Relaxed structures from a DFT study of interstitial Cu at the Sb core of the 30° Shockley partial in AlSb (F-43m)

They can include metastable forms and reference structures, such as a clean host or a free molecule. Learned potentials proposed many of the starting structures, and made any amorphous part.

The defect in the dipole's cell (Al288CuSb288, charge +1), relaxed in r2SCAN:
577
Lattice="23.3494 -21.4254 1.0394 22.1577 21.4254 -0.9375 0 0 17.4789" pbc="T T T"
Sb 13.63 10.268 -0.37
Al 31.308 11.146 -0.402
Al 13.651 7.58 -0.293
Al 28.844 7.551 -0.27
Sb 28.805 10.224 -0.295
Al 16.167 11.139 -0.256
Sb 18.75 6.679 -0.196
Sb 26.33 6.66 -0.199
Al 21.276 7.552 -0.179
Sb 21.233 10.227 -0.206
Al 23.756 11.103 -0.219
Sb 16.178 13.82 -0.239
Sb 23.741 13.778 -0.192
Al 18.713 14.696 -0.182
Al 26.258 14.656 -0.25
Sb 26.261 17.324 -0.182
Sb 23.896 3.093 -0.09
Al 18.827 4.004 -0.115
Sb 18.769 17.374 -0.093
Al 21.301 18.274 -0.086
Al 24.021 0.419 0.033
Al 16.477 0.453 0.025
Sb 13.977 -0.452 0.074
Al 8.855 0.395 0.128
Al 14.081 -3.125 0.203
Sb 11.575 -4.026 0.291
Al 29.27 -3.133 0.263
Al 11.637 -6.698 0.376
Sb 34.459 -3.915 0.416
Sb 9.138 -7.621 0.541
Sb 31.914 -7.572 0.453
Al 34.442 -6.62 0.538
Al 6.592 -3.184 0.626
Al 37.015 -3.066 0.894
Al 4.301 0.446 0.976
Sb 44.846 -0.471 1.148
Al 42.365 0.454 1.221
Sb 6.678 -0.609 1.397
Sb 37.193 -0.404 1.352
Sb 4.683 3.091 1.397
Al 37.591 4.091 1.6
Sb 37.631 6.755 1.632
Al 7.276 3.889 1.735
Sb 7.295 6.597 1.699
Sb 32.588 10.259 1.747
Sb 35.088 3.255 1.79
Al 9.826 7.541 1.795
Al 32.605 7.604 1.759
Al 12.352 11.171 1.791
Sb 14.941 6.694 1.913
Sb 30.111 6.667 1.906
Sb 17.438 10.249 1.94
Al 27.539 11.096 1.899
Sb 27.519 13.765 1.915
Sb 12.489 3.102 1.962
Al 15.011 4.015 2.015
Al 30.174 3.992 1.988
Sb 22.546 6.661 2.011
Al 25.065 7.542 1.986
Al 17.473 7.571 1.977
Sb 25.021 10.214 1.96
Al 19.969 11.123 1.977
Sb 19.967 13.803 2.004
Al 22.493 14.684 2.002
Al 25.051 18.269 2.03
Sb 32.743 -0.463 2.109
Sb 20.107 3.109 2.083
Sb 27.669 3.093 2.063
Al 22.625 3.987 2.084
Sb 22.53 17.364 2.088
Sb 25.305 -0.478 2.223
Sb 17.754 -0.45 2.216
Al 20.257 0.436 2.211
Al 27.816 0.42 2.181
Al 17.864 -3.124 2.348
Sb 10.224 -0.474 2.327
Al 12.717 0.441 2.251
Sb 20.417 -18.296 2.4
Al 22.948 -17.399 2.385
Sb 20.471 -7.578 2.447
Sb 15.356 -4.02 2.386
Sb 22.928 -4.03 2.369
Al 25.454 -3.152 2.39
Sb 23.015 -14.724 2.47
Al 25.552 -13.851 2.517
Al 17.988 -13.799 2.494
Sb 25.567 -11.172 2.525
Sb 17.984 -11.127 2.506
Al 20.506 -10.253 2.483
Sb 12.91 -7.589 2.545
Sb 28.084 -7.618 2.543
Al 15.42 -6.691 2.473
Al 22.998 -6.707 2.457
Sb 30.564 -4.025 2.49
Al 10.332 -3.145 2.489
Al 33.087 -3.086 2.533
Al 12.938 -10.258 2.582
Al 28.105 -10.302 2.618
Al 30.609 -6.703 2.612
Al 35.052 0.717 2.609
Sb 33.177 -11.187 2.748
Sb 7.868 -4.13 2.745
Sb 35.711 -7.557 2.754
Al 7.88 -6.785 2.75
Al 38.256 -6.701 2.974
Sb 38.307 -4.02 3.058
Al 40.862 -3.144 3.138
Sb 3.026 -0.467 3.145
Al 0.547 0.455 3.271
Sb 41.12 -0.473 3.382
Al 38.63 0.408 3.5
Sb 38.813 3.107 3.74
Al 36.373 7.644 3.828
Sb 8.622 3.016 3.99
Al 33.886 4.177 3.985
Sb 11.121 6.652 4.005
Sb 33.845 6.816 3.96
Sb 13.627 10.266 3.999
Al 31.33 11.083 3.955
Al 11.163 3.963 4.108
Al 28.846 7.547 4.096
Al 13.649 7.577 4.076
Sb 28.807 10.215 4.071
Al 16.163 11.143 4.115
Al 23.753 11.093 4.149
Sb 16.166 13.827 4.133
Al 26.252 14.631 4.114
Sb 16.309 3.124 4.22
Sb 31.443 3.098 4.162
Al 26.402 3.979 4.242
Sb 18.75 6.677 4.173
Sb 26.332 6.653 4.169
Al 21.275 7.548 4.19
Sb 21.231 10.222 4.162
Sb 23.735 13.764 4.173
Al 18.702 14.697 4.192
Sb 26.247 17.296 4.183
Al 31.526 0.402 4.32
Sb 23.891 3.091 4.279
Al 18.831 4.003 4.254
Sb 18.745 17.376 4.288
Al 21.275 18.274 4.284
Sb 14.022 -0.46 4.417
Sb 21.521 -0.463 4.411
Sb 29.027 -0.475 4.409
Al 24.033 0.417 4.397
Al 16.506 0.454 4.388
Sb 19.133 -4.014 4.545
Al 21.652 -3.137 4.54
Al 8.904 0.38 4.517
Sb 24.197 -18.303 4.571
Al 19.159 -17.394 4.595
Al 26.758 -17.426 4.618
Al 19.204 -6.688 4.628
Sb 26.736 -4.047 4.601
Al 14.104 -3.133 4.57
Al 29.258 -3.138 4.64
Sb 19.229 -14.715 4.67
Sb 26.819 -14.747 4.711
Al 21.752 -13.829 4.655
Sb 21.764 -11.151 4.672
Al 24.296 -10.28 4.701
Al 16.722 -10.239 4.696
Sb 16.686 -7.569 4.661
Sb 24.269 -7.601 4.656
Al 11.651 -6.725 4.74
Al 26.8 -6.726 4.708
Sb 11.609 -4.054 4.653
Sb 29.386 -11.2 4.826
Sb 14.204 -11.117 4.765
Sb 31.917 -7.571 4.821
Sb 34.474 -3.914 4.781
Al 29.372 -13.896 4.888
Al 31.912 -10.267 4.908
Sb 9.168 -7.692 4.88
Al 34.447 -6.62 4.905
Al 6.61 -3.315 4.977
Al 37.051 -3.1 5.248
Al 35.105 0.717 5.227
Al 4.219 0.457 5.374
Sb 6.603 -0.69 5.546
Sb 44.773 -0.467 5.527
Al 42.288 0.456 5.62
Sb 37.419 -0.474 5.711
Sb 4.693 3.087 5.768
Al 37.612 4.094 5.936
Sb 37.638 6.757 5.994
Sb 35.127 3.233 6.121
Al 7.291 3.899 6.104
Sb 7.295 6.602 6.065
Al 9.829 7.544 6.161
Al 32.599 7.619 6.174
Sb 32.582 10.273 6.154
Al 12.352 11.173 6.161
Sb 12.502 3.108 6.325
Al 30.165 3.998 6.327
Sb 14.946 6.697 6.281
Sb 30.106 6.673 6.279
Al 17.476 7.571 6.345
Sb 17.439 10.249 6.307
Sb 25.018 10.207 6.329
Al 19.969 11.118 6.345
Al 27.537 11.082 6.268
Sb 27.52 13.747 6.277
Sb 27.662 3.094 6.433
Al 15.021 4.021 6.38
Sb 22.545 6.658 6.381
Al 25.064 7.536 6.354
Sb 19.965 13.795 6.369
Al 22.489 14.673 6.365
Sb 22.515 17.35 6.444
Al 25.027 18.252 6.382
Sb 32.959 -0.401 6.467
Sb 20.106 3.108 6.455
Al 22.625 3.984 6.456
Sb 10.335 -0.498 6.631
Sb 25.278 -0.482 6.607
Sb 17.746 -0.448 6.599
Al 20.255 0.435 6.586
Al 27.777 0.42 6.578
Al 12.79 0.451 6.582
Sb 22.924 -4.031 6.742
Al 17.867 -3.122 6.722
Sb 20.4 -18.295 6.774
Al 22.935 -17.395 6.758
Sb 23.01 -14.72 6.84
Sb 20.471 -7.578 6.821
Al 15.42 -6.69 6.849
Al 22.996 -6.706 6.83
Sb 15.359 -4.017 6.765
Al 10.358 -3.176 6.839
Al 25.448 -3.154 6.763
Al 25.551 -13.853 6.891
Al 17.991 -13.795 6.863
Sb 25.57 -11.171 6.896
Sb 17.985 -11.125 6.878
Al 20.506 -10.252 6.856
Sb 12.909 -7.588 6.928
Sb 28.094 -7.61 6.912
Sb 30.589 -4.003 6.856
Al 33.117 -3.05 6.892
Al 12.937 -10.256 6.962
Al 28.108 -10.297 6.988
Al 30.621 -6.688 6.979
Sb 7.929 -4.256 7.05
Sb 33.177 -11.186 7.116
Sb 35.707 -7.555 7.127
Al 7.905 -6.885 7.08
Al 38.251 -6.698 7.357
Sb 38.291 -4.014 7.457
Al 40.844 -3.131 7.523
Sb 2.936 -0.481 7.502
Al 0.493 0.472 7.622
Sb 41.036 -0.453 7.809
Al 38.532 0.484 7.96
Sb 38.792 3.159 8.125
Al 36.375 7.622 8.198
Sb 8.67 3.061 8.347
Al 33.88 4.053 8.335
Sb 33.868 6.723 8.327
Al 31.315 11.126 8.348
Sb 11.136 6.678 8.371
Al 13.662 7.591 8.445
Sb 28.806 10.217 8.446
Sb 13.634 10.276 8.368
Sb 6.656 -0.688 8.511
Sb 31.405 3.125 8.523
Al 11.195 3.999 8.472
Sb 18.75 6.679 8.543
Sb 26.329 6.657 8.542
Al 28.843 7.546 8.471
Sb 21.233 10.225 8.532
Al 16.171 11.143 8.484
Al 23.756 11.098 8.518
Sb 16.178 13.822 8.5
Sb 23.74 13.771 8.538
Al 26.258 14.642 8.471
Sb 26.263 17.309 8.522
Al 31.604 0.462 8.609
Sb 16.305 3.125 8.592
Al 18.828 4.004 8.624
Al 26.405 3.985 8.615
Al 21.276 7.551 8.56
Al 18.712 14.695 8.558
Sb 18.764 17.373 8.647
Al 21.295 18.269 8.65
Sb 29.098 -0.465 8.745
Al 9.046 0.429 8.749
Sb 23.894 3.092 8.652
Sb 13.982 -0.451 8.813
Sb 21.511 -0.465 8.789
Al 24.019 0.418 8.778
Al 16.479 0.454 8.772
Sb 24.2 -18.297 8.935
Sb 19.13 -4.017 8.919
Al 14.097 -3.124 8.944
Al 21.649 -3.138 8.913
Al 19.157 -17.388 8.974
Al 26.771 -17.438 8.991
Sb 19.227 -14.71 9.044
Al 21.753 -13.828 9.03
Sb 21.767 -11.15 9.044
Sb 16.682 -7.575 9.035
Sb 24.273 -7.598 9.026
Al 19.2 -6.691 9.001
Sb 11.602 -4.042 9.034
Sb 26.744 -4.041 8.969
Al 29.27 -3.133 9.003
Sb 26.822 -14.756 9.082
Sb 14.2 -11.134 9.138
Al 24.298 -10.277 9.07
Al 16.717 -10.247 9.069
Al 11.642 -6.713 9.116
Al 26.805 -6.721 9.076
Sb 29.386 -11.202 9.194
Sb 31.913 -7.572 9.192
Sb 34.457 -3.915 9.157
Al 6.62 -3.296 9.151
Al 29.373 -13.897 9.257
Al 31.912 -10.268 9.277
Sb 9.149 -7.65 9.284
Al 34.441 -6.62 9.278
Al 37.013 -3.067 9.638
Al 4.397 0.425 9.578
Sb 44.827 -0.478 9.904
Al 42.351 0.458 9.978
Sb 37.19 -0.407 10.105
Sb 4.74 3.058 10.12
Al 37.589 4.091 10.345
Sb 7.304 6.608 10.432
Sb 37.631 6.755 10.376
Sb 35.087 3.251 10.536
Al 7.317 3.905 10.468
Al 9.837 7.55 10.532
Al 32.601 7.619 10.513
Sb 32.58 10.279 10.516
Al 12.356 11.177 10.531
Sb 30.11 6.672 10.65
Al 27.54 11.104 10.635
Sb 27.515 13.774 10.646
Sb 12.49 3.115 10.7
Al 30.174 3.996 10.731
Sb 14.944 6.697 10.652
Al 25.065 7.546 10.726
Al 17.475 7.573 10.717
Sb 25.022 10.218 10.699
Sb 17.442 10.252 10.68
Al 19.972 11.126 10.716
Sb 19.974 13.806 10.741
Al 22.502 14.686 10.735
Al 25.077 18.257 10.748
Sb 32.741 -0.464 10.849
Sb 20.104 3.11 10.825
Sb 27.67 3.095 10.804
Al 15.015 4.018 10.753
Al 22.623 3.988 10.825
Sb 22.547 6.662 10.751
Sb 22.548 17.366 10.814
Al 27.817 0.422 10.921
Sb 10.168 -0.477 11.02
Sb 25.307 -0.477 10.965
Sb 17.738 -0.448 10.97
Al 12.67 0.45 10.959
Al 20.245 0.437 10.958
Sb 20.416 -18.294 11.139
Al 22.948 -17.399 11.128
Sb 15.352 -4.014 11.137
Sb 22.929 -4.029 11.112
Al 25.454 -3.151 11.131
Al 17.861 -3.121 11.093
Sb 23.016 -14.724 11.212
Al 17.987 -13.799 11.239
Sb 17.984 -11.127 11.25
Al 20.506 -10.252 11.227
Sb 20.473 -7.578 11.191
Al 15.414 -6.686 11.219
Al 22.998 -6.705 11.199
Sb 30.564 -4.026 11.23
Al 10.32 -3.148 11.198
Al 25.554 -13.854 11.258
Sb 25.568 -11.174 11.264
Al 12.935 -10.252 11.329
Sb 12.903 -7.583 11.299
Sb 28.085 -7.62 11.283
Al 33.086 -3.086 11.275
Al 28.106 -10.304 11.358
Al 7.857 -6.731 11.441
Al 30.609 -6.704 11.352
Sb 7.831 -4.061 11.387
Al 35.048 0.714 11.356
Sb 33.181 -11.18 11.487
Sb 35.713 -7.553 11.494
Al 38.259 -6.699 11.716
Sb 38.313 -4.018 11.801
Sb 3.168 -0.484 11.812
Al 40.87 -3.144 11.883
Al 0.65 0.439 11.96
Sb 41.126 -0.475 12.14
Al 38.634 0.408 12.252
Sb 38.817 3.107 12.482
Al 36.373 7.647 12.571
Sb 8.646 3.063 12.728
Al 33.885 4.179 12.728
Sb 11.132 6.674 12.746
Sb 33.846 6.819 12.704
Sb 13.634 10.276 12.739
Al 31.306 11.164 12.703
Al 13.659 7.589 12.816
Al 28.847 7.563 12.836
Sb 28.804 10.235 12.813
Sb 31.444 3.1 12.902
Al 11.18 3.991 12.85
Sb 18.749 6.677 12.914
Sb 26.335 6.662 12.909
Al 21.274 7.55 12.93
Sb 21.232 10.224 12.901
Al 23.754 11.099 12.888
Al 16.17 11.151 12.855
Sb 16.177 13.834 12.873
Sb 23.738 13.77 12.913
Al 26.254 14.643 12.85
Al 18.715 14.703 12.931
Sb 26.256 17.305 12.917
Sb 16.3 3.124 12.963
Sb 23.893 3.095 13.019
Al 18.825 4.002 12.994
Al 26.403 3.987 12.982
Sb 18.771 17.383 13.027
Al 21.309 18.28 13.02
Sb 29.028 -0.474 13.148
Al 24.033 0.421 13.136
Al 31.526 0.402 13.06
Al 16.45 0.452 13.129
Sb 21.52 -0.461 13.151
Sb 13.942 -0.447 13.163
Al 8.915 0.429 13.193
Sb 24.224 -18.315 13.295
Al 19.163 -17.397 13.338
Al 26.787 -17.448 13.342
Sb 19.131 -4.013 13.287
Sb 26.737 -4.048 13.341
Al 14.076 -3.12 13.308
Al 21.65 -3.135 13.281
Sb 26.831 -14.762 13.439
Sb 19.232 -14.718 13.411
Al 21.755 -13.831 13.398
Sb 21.767 -11.154 13.413
Al 24.297 -10.28 13.439
Al 16.722 -10.237 13.437
Sb 16.684 -7.566 13.403
Sb 24.271 -7.602 13.396
Al 19.202 -6.686 13.369
Al 26.802 -6.727 13.448
Sb 11.575 -4.028 13.39
Al 29.258 -3.138 13.38
Sb 14.204 -11.113 13.508
Al 11.627 -6.699 13.481
Sb 34.476 -3.913 13.521
Al 29.379 -13.898 13.626
Sb 29.389 -11.202 13.564
Al 31.915 -10.266 13.649
Sb 9.113 -7.585 13.632
Sb 31.918 -7.571 13.561
Al 34.448 -6.619 13.645
Al 6.593 -3.242 13.616
Al 37.054 -3.1 13.989
Al 35.103 0.715 13.97
Sb 6.681 -0.659 14.058
Al 4.321 0.455 14.083
Sb 44.868 -0.463 14.244
Al 42.354 0.448 14.352
Sb 37.416 -0.475 14.456
Sb 4.703 3.093 14.507
Al 37.616 4.093 14.676
Sb 37.641 6.756 14.732
Al 7.291 3.9 14.849
Sb 7.299 6.605 14.807
Sb 35.131 3.232 14.859
Al 9.831 7.546 14.905
Al 32.593 7.639 14.906
Sb 32.571 10.301 14.88
Al 12.354 11.175 14.901
Sb 14.942 6.696 15.023
Sb 30.106 6.68 15.016
Sb 17.441 10.25 15.047
Al 27.54 11.105 15.011
Sb 27.514 13.776 15.027
Sb 12.487 3.108 15.075
Al 15.01 4.018 15.125
Al 30.165 4.003 15.066
Sb 22.547 6.663 15.12
Al 25.067 7.546 15.094
Al 17.474 7.572 15.086
Sb 25.021 10.219 15.07
Al 19.972 11.122 15.085
Sb 19.974 13.8 15.11
Al 22.499 14.683 15.108
Al 25.064 18.264 15.13
Sb 32.957 -0.402 15.207
Sb 20.104 3.109 15.194
Sb 27.664 3.097 15.171
Al 22.625 3.987 15.195
Sb 22.543 17.362 15.19
Sb 25.281 -0.481 15.344
Sb 17.729 -0.446 15.326
Al 20.243 0.436 15.318
Al 27.778 0.423 15.316
Sb 10.211 -0.463 15.417
Al 12.714 0.446 15.362
Sb 20.419 -18.3 15.508
Al 22.955 -17.41 15.489
Sb 15.342 -4.01 15.499
Sb 22.926 -4.032 15.48
Al 25.45 -3.153 15.501
Al 17.854 -3.12 15.458
Sb 23.02 -14.732 15.575
Al 25.559 -13.859 15.618
Al 17.995 -13.797 15.602
Sb 25.573 -11.175 15.63
Sb 17.988 -11.126 15.616
Al 20.508 -10.252 15.594
Sb 20.473 -7.579 15.558
Al 15.41 -6.683 15.583
Al 22.997 -6.706 15.567
Sb 30.589 -4.004 15.595
Al 10.321 -3.139 15.577
Al 33.117 -3.051 15.631
Al 28.11 -10.299 15.727
Al 12.931 -10.244 15.699
Sb 12.896 -7.574 15.661
Sb 28.095 -7.612 15.652
Al 30.621 -6.688 15.719
Sb 7.834 -4.08 15.821
Sb 33.18 -11.184 15.858
Sb 35.711 -7.553 15.866
Al 7.866 -6.758 15.865
Al 38.255 -6.696 16.095
Sb 38.3 -4.012 16.195
Sb 3.067 -0.479 16.241
Al 40.856 -3.13 16.258
Al 0.593 0.452 16.362
Cu 7.254 -1.254 16.461
Sb 41.061 -0.451 16.528
Al 38.552 0.483 16.689
Sb 38.802 3.159 16.861
Al 36.376 7.622 16.932
Sb 8.628 3.033 17.099
Al 33.88 4.053 17.067
Sb 11.124 6.659 17.117
Sb 33.869 6.723 17.05
Al 11.163 3.972 17.222
Al 31.603 0.461 17.348
Sb 16.302 3.124 17.332
Sb 31.405 3.125 17.259
Al 26.407 3.987 17.353
Sb 21.513 -0.464 17.517
Sb 29.097 -0.465 17.483
Al 21.648 -3.138 17.648
Sb 24.209 -18.304 17.674
Al 19.168 -17.392 17.708
Al 26.765 -17.422 17.722
Al 19.199 -6.69 17.735
Sb 19.129 -4.016 17.65
Sb 26.745 -4.041 17.707
Sb 19.233 -14.713 17.779
Sb 26.823 -14.744 17.817
Al 21.759 -13.833 17.763
Sb 21.769 -11.154 17.78
Al 24.3 -10.28 17.806
Al 16.718 -10.246 17.802
Sb 16.681 -7.574 17.765
Sb 24.274 -7.6 17.763
Al 26.806 -6.722 17.814
Sb 29.387 -11.201 17.936
Sb 14.201 -11.133 17.868
Al 29.375 -13.897 17.999
Al 31.912 -10.267 18.018
